DFT results

Compound  System  Method  Remark  E(2 OH) − E(intact molecule) [eV]
one added water molecule (whole or as two hydroxyls) in amorphous In-Ga-Zn oxide (In:Ga:Zn = 4:1:1)  at a site beside a void where it rests at charge 0 as two hydroxyls, with O bonded to In at 2.29 Å, In at 2.30 Å, In at 2.36 Å, and O bonded to In at 2.16 Å, In at 2.26 Å, In at 2.29 Å  HSE06 (relaxed in HSE06)  a learned potential made the glass; not checked against measurements, and a related check on crystals missed; one site in one model; includes a lasting rearrangement of the glass  -0.65